Calculated properties

| compound | symmetry | case | functional | result |
|---|---|---|---|---|
| NiPdCu6Be | I4mm | spin-orbit: if heavy | r2SCAN | electrical resistivity due to phonon scattering at room temperature in the direction of highest conductivity (r²SCAN plus any spin-orbit coupling correction) 3.25 μΩ-cm; r2SCAN electrical resistivity anisotropy ratio (max/min, including any SOC correction) 1.34; Ziman resistivity ρe-ph at T = 77 K (r²SCAN plus SOC correction, if any) 0.51 μΩ-cm; relative increase in electron-phonon resistivity with temperature at room temperature in r²SCAN (spin-orbit correction included, if any) 0.376 % per K; Drude relaxation time at room temperature (r2SCAN, with any spin-orbit correction) 29.9 fs; plasma frequency ωp (r²SCAN, with any spin-orbit correction) 6.79 eV |
| Ca2Y3N4 | R-3m | spin-orbit: if heavy | r2SCAN | electrical resistivity due to phonon scattering at room temperature in the direction of highest conductivity (r²SCAN plus any spin-orbit coupling correction) 8.36 μΩ-cm; r2SCAN electrical resistivity anisotropy ratio (max/min, including any SOC correction) 224.96; Ziman resistivity ρe-ph at T = 77 K (r²SCAN plus SOC correction, if any) 0.85 μΩ-cm; temperature coefficient of the phonon-limited resistivity at room temperature 0.429 % per K; Drude relaxation time at room temperature (r2SCAN, with any spin-orbit correction) 108.8 fs; plasma frequency ωp (r²SCAN, with any spin-orbit correction) 1.90 eV |
| LiCuBe7 | I4_1md | spin-orbit: if heavy | r2SCAN | electrical resistivity due to phonon scattering at room temperature in the direction of highest conductivity (r²SCAN plus any spin-orbit coupling correction) 9.02 μΩ-cm; r2SCAN electrical resistivity anisotropy ratio (max/min, including any SOC correction) 1.15; Ziman resistivity ρe-ph at T = 77 K (r²SCAN plus SOC correction, if any) 0.34 μΩ-cm; temperature coefficient of the phonon-limited resistivity at room temperature 0.522 % per K; Drude relaxation time at room temperature (r2SCAN, with any spin-orbit correction) 20.8 fs; plasma frequency ωp (r²SCAN, with any spin-orbit correction) 5.00 eV |
| spinel NiCo2S4 | - | spin-orbit: if heavy | r2SCAN | electrical resistivity due to phonon scattering at room temperature in the direction of highest conductivity (r²SCAN plus any spin-orbit coupling correction) 45.31 μΩ-cm; r2SCAN electrical resistivity anisotropy ratio (max/min, including any SOC correction) 1.00; Ziman resistivity ρe-ph at T = 77 K (r²SCAN plus SOC correction, if any) 4.18 μΩ-cm; relative increase in electron-phonon resistivity with temperature at room temperature in r²SCAN (spin-orbit correction included, if any) 0.408 % per K; Drude relaxation time at room temperature 14.3 fs; ħω_p (r²SCAN) 2.74 eV |
| delta′-NbN | P6_3/mmc | spin-orbit: if heavy | r2SCAN | electrical resistivity due to phonon scattering at room temperature in the direction of highest conductivity (r²SCAN plus any spin-orbit coupling correction) 15.35 μΩ-cm; r2SCAN electrical resistivity anisotropy ratio (max/min, including any SOC correction) 1.27; Ziman resistivity ρe-ph at T = 77 K (r²SCAN plus SOC correction, if any) 1.26 μΩ-cm; relative increase in electron-phonon resistivity with temperature at room temperature in r²SCAN (spin-orbit correction included, if any) 0.457 % per K; Drude relaxation time at room temperature (r2SCAN, with any spin-orbit correction) 28.5 fs; plasma frequency ωp (r²SCAN, with any spin-orbit correction) 3.10 eV |
| ScZrP2 | P6_3/mmc | spin-orbit: if heavy | r2SCAN | electrical resistivity due to phonon scattering at room temperature in the direction of highest conductivity (r²SCAN plus any spin-orbit coupling correction) 34.34 μΩ-cm; r2SCAN electrical resistivity anisotropy ratio (max/min, including any SOC correction) 1.25; Ziman resistivity ρe-ph at T = 77 K (r²SCAN plus SOC correction, if any) 4.72 μΩ-cm; relative increase in electron-phonon resistivity with temperature at room temperature in r²SCAN (spin-orbit correction included, if any) 0.387 % per K; Drude relaxation time at room temperature (r2SCAN, with any spin-orbit correction) 12.7 fs; plasma frequency ωp (r²SCAN, with any spin-orbit correction) 3.12 eV |
| Ti2CH2 | P3m1 | - | r2SCAN | electrical resistivity due to phonon scattering at room temperature in the direction of highest conductivity (r²SCAN plus any spin-orbit coupling correction) 16.56 μΩ-cm |
| Nb4As3Se | P-6m2 | spin-orbit: if heavy | r2SCAN | electrical resistivity due to phonon scattering at room temperature in the direction of highest conductivity (r²SCAN plus any spin-orbit coupling correction) 15.64 μΩ-cm; r2SCAN electrical resistivity anisotropy ratio (max/min, including any SOC correction) 1.53; Ziman resistivity ρe-ph at T = 77 K (r²SCAN plus SOC correction, if any) 2.49 μΩ-cm; relative increase in electron-phonon resistivity with temperature at room temperature in r²SCAN (spin-orbit correction included, if any) 0.377 % per K; Drude relaxation time at room temperature 22.8 fs; ħω_p (r²SCAN) 3.24 eV |
| Ni2BeAl | Fm-3m | spin-orbit: if heavy | r2SCAN | electrical resistivity due to phonon scattering at room temperature in the direction of highest conductivity (r²SCAN plus any spin-orbit coupling correction) 6.32 μΩ-cm; r2SCAN electrical resistivity anisotropy ratio (max/min, including any SOC correction) 1.00; Ziman resistivity ρe-ph at T = 77 K (r²SCAN plus SOC correction, if any) 0.86 μΩ-cm; relative increase in electron-phonon resistivity with temperature at room temperature in r²SCAN (spin-orbit correction included, if any) 0.386 % per K; Drude relaxation time at room temperature (r2SCAN, with any spin-orbit correction) 14.5 fs; plasma frequency ωp (r²SCAN, with any spin-orbit correction) 7.32 eV |
| TiBeB | P63/mmc | spin-orbit: if heavy | r2SCAN | electrical resistivity due to phonon scattering at room temperature in the direction of highest conductivity (r²SCAN plus any spin-orbit coupling correction) 13.98 μΩ-cm; r2SCAN electrical resistivity anisotropy ratio (max/min, including any SOC correction) 1.01; Ziman resistivity ρe-ph at T = 77 K (r²SCAN plus SOC correction, if any) 0.78 μΩ-cm; temperature coefficient of the phonon-limited resistivity at room temperature 0.478 % per K; Drude relaxation time at room temperature (r2SCAN, with any spin-orbit correction) 12.1 fs; plasma frequency ωp (r²SCAN, with any spin-orbit correction) 5.37 eV |
| K3Tc4O12 | P4/mmm | spin-orbit: if heavy | r2SCAN | electrical resistivity due to phonon scattering at room temperature in the direction of highest conductivity (r²SCAN plus any spin-orbit coupling correction) 7.05 μΩ-cm; r2SCAN electrical resistivity anisotropy ratio (max/min, including any SOC correction) 1.43; Ziman resistivity ρe-ph at T = 77 K (r²SCAN plus SOC correction, if any) 0.37 μΩ-cm; relative increase in electron-phonon resistivity with temperature at room temperature in r²SCAN (spin-orbit correction included, if any) 0.533 % per K; Drude relaxation time at room temperature (r2SCAN, with any spin-orbit correction) 22.8 fs; plasma frequency ωp (r²SCAN, with any spin-orbit correction) 4.94 eV |
| NiCuP4 | P2/m | spin-orbit: if heavy | r2SCAN | electrical resistivity due to phonon scattering at room temperature in the direction of highest conductivity (r²SCAN plus any spin-orbit coupling correction) 10.74 μΩ-cm; r2SCAN electrical resistivity anisotropy ratio (max/min, including any SOC correction) 1.41; phonon contribution to the electrical resistivity at 77 K (Ziman formula) 1.26 μΩ-cm; relative increase in electron-phonon resistivity with temperature at room temperature in r²SCAN (spin-orbit correction included, if any) 0.405 % per K; Drude relaxation time at room temperature (r2SCAN, with any spin-orbit correction) 18.7 fs; plasma frequency ωp (r²SCAN, with any spin-orbit correction) 4.61 eV |
| Sc2In2N | R-3m | - | r2SCAN | electrical resistivity due to phonon scattering at room temperature in the direction of highest conductivity (r²SCAN plus any spin-orbit coupling correction) 15.97 μΩ-cm |
| ZrTiN2 | R-3m | spin-orbit: if heavy | r2SCAN | electrical resistivity due to phonon scattering at room temperature in the direction of highest conductivity (r²SCAN plus any spin-orbit coupling correction) 18.59 μΩ-cm; r2SCAN electrical resistivity anisotropy ratio (max/min, including any SOC correction) 1.06; phonon contribution to the electrical resistivity at 77 K (Ziman formula) 1.76 μΩ-cm; relative increase in electron-phonon resistivity with temperature at room temperature in r²SCAN (spin-orbit correction included, if any) 0.422 % per K; Drude relaxation time at room temperature (r2SCAN, with any spin-orbit correction) 4.6 fs; plasma frequency ωp (r²SCAN, with any spin-orbit correction) 7.46 eV |
| Sc2MgTiB4N2 | R3m | - | r2SCAN | electrical resistivity due to phonon scattering at room temperature in the direction of highest conductivity (r²SCAN plus any spin-orbit coupling correction) 22.20 μΩ-cm |
| Ti3Be2Ge2 | Immm | spin-orbit: if heavy | r2SCAN | electrical resistivity due to phonon scattering at room temperature in the direction of highest conductivity (r²SCAN plus any spin-orbit coupling correction) 23.83 μΩ-cm; r2SCAN electrical resistivity anisotropy ratio (max/min, including any SOC correction) 1.47; Ziman resistivity ρe-ph at T = 77 K (r²SCAN plus SOC correction, if any) 2.74 μΩ-cm; relative increase in electron-phonon resistivity with temperature at room temperature in r²SCAN (spin-orbit correction included, if any) 0.409 % per K; Drude relaxation time at room temperature 14.8 fs; ħω_p (r²SCAN) 3.44 eV |
| Sc2ZrN3 | Immm | spin-orbit: if heavy | r2SCAN | electrical resistivity due to phonon scattering at room temperature in the direction of highest conductivity (r²SCAN plus any spin-orbit coupling correction) 10.44 μΩ-cm; r2SCAN electrical resistivity anisotropy ratio (max/min, including any SOC correction) 1.13; Ziman resistivity ρe-ph at T = 77 K (r²SCAN plus SOC correction, if any) 0.42 μΩ-cm; temperature coefficient of the phonon-limited resistivity at room temperature 0.514 % per K; Drude relaxation time at room temperature (r2SCAN, with any spin-orbit correction) 13.8 fs; plasma frequency ωp (r²SCAN, with any spin-orbit correction) 5.62 eV |
| Sc3S4 | Cmmm | spin-orbit: if heavy | r2SCAN | electrical resistivity due to phonon scattering at room temperature in the direction of highest conductivity (r²SCAN plus any spin-orbit coupling correction) 23.09 μΩ-cm; r2SCAN electrical resistivity anisotropy ratio (max/min, including any SOC correction) 1.08; Ziman resistivity ρe-ph at T = 77 K (r²SCAN plus SOC correction, if any) 2.21 μΩ-cm; relative increase in electron-phonon resistivity with temperature at room temperature in r²SCAN (spin-orbit correction included, if any) 0.396 % per K; Drude relaxation time at room temperature (r2SCAN, with any spin-orbit correction) 15.4 fs; ħω_p (r²SCAN) 3.66 eV |
| NaSr2C6S2 | R3m | spin-orbit: if heavy | r2SCAN | electrical resistivity due to phonon scattering at room temperature in the direction of highest conductivity (r²SCAN plus any spin-orbit coupling correction) 7.84 μΩ-cm; r2SCAN electrical resistivity anisotropy ratio (max/min, including any SOC correction) 892.42; phonon contribution to the electrical resistivity at 77 K (Ziman formula) 1.01 μΩ-cm; relative increase in electron-phonon resistivity with temperature at room temperature in r²SCAN (spin-orbit correction included, if any) 0.667 % per K; Drude relaxation time at room temperature (r2SCAN, with any spin-orbit correction) 37.1 fs; plasma frequency ωp (r²SCAN, with any spin-orbit correction) 3.35 eV |
| Zr6CO2 | P-31m | - | r2SCAN | electrical resistivity due to phonon scattering at room temperature in the direction of highest conductivity (r²SCAN plus any spin-orbit coupling correction) 126.57 μΩ-cm |
| Rh3B2 | R-3c | spin-orbit: if heavy | r2SCAN | electrical resistivity due to phonon scattering at room temperature in the direction of highest conductivity (r²SCAN plus any spin-orbit coupling correction) 20.49 μΩ-cm; r2SCAN electrical resistivity anisotropy ratio (max/min, including any SOC correction) 1.86; Ziman resistivity ρe-ph at T = 77 K (r²SCAN plus SOC correction, if any) 3.49 μΩ-cm; relative increase in electron-phonon resistivity with temperature at room temperature in r²SCAN (spin-orbit correction included, if any) 0.385 % per K; Drude relaxation time at room temperature 11.9 fs; ħω_p (r²SCAN) 4.11 eV |
| Zr7N8 | Fm-3m | spin-orbit: if heavy | r2SCAN | electrical resistivity due to phonon scattering at room temperature in the direction of highest conductivity (r²SCAN plus any spin-orbit coupling correction) 19.62 μΩ-cm; r2SCAN electrical resistivity anisotropy ratio (max/min, including any SOC correction) 1.00; Ziman resistivity ρe-ph at T = 77 K (r²SCAN plus SOC correction, if any) 1.54 μΩ-cm; relative increase in electron-phonon resistivity with temperature at room temperature in r²SCAN (spin-orbit correction included, if any) 0.448 % per K; Drude relaxation time at room temperature (r2SCAN, with any spin-orbit correction) 7.1 fs; plasma frequency ωp (r²SCAN, with any spin-orbit correction) 5.92 eV |
| Zr3C2N | P-3m1 | spin-orbit: if heavy | r2SCAN | electrical resistivity due to phonon scattering at room temperature in the direction of highest conductivity (r²SCAN plus any spin-orbit coupling correction) 10.50 μΩ-cm; r2SCAN electrical resistivity anisotropy ratio (max/min, including any SOC correction) 1.72; Ziman resistivity ρe-ph at T = 77 K (r²SCAN plus SOC correction, if any) 0.70 μΩ-cm; relative increase in electron-phonon resistivity with temperature at room temperature in r²SCAN (spin-orbit correction included, if any) 0.496 % per K; Drude relaxation time at room temperature (r2SCAN, with any spin-orbit correction) 15.1 fs; plasma frequency ωp (r²SCAN, with any spin-orbit correction) 5.16 eV |
| C15 Laves phase BaPd2 | Fd-3m | spin-orbit: if heavy | r2SCAN | electrical resistivity due to phonon scattering at room temperature in the direction of highest conductivity (r²SCAN plus any spin-orbit coupling correction) 37.28 μΩ-cm; r2SCAN electrical resistivity anisotropy ratio (max/min, including any SOC correction) 1.00; Ziman resistivity ρe-ph at T = 77 K (r²SCAN plus SOC correction, if any) 8.19 μΩ-cm; relative increase in electron-phonon resistivity with temperature at room temperature in r²SCAN (spin-orbit correction included, if any) 0.341 % per K; Drude relaxation time at room temperature (r2SCAN, with any spin-orbit correction) 33.3 fs; ħω_p (r²SCAN) 1.98 eV |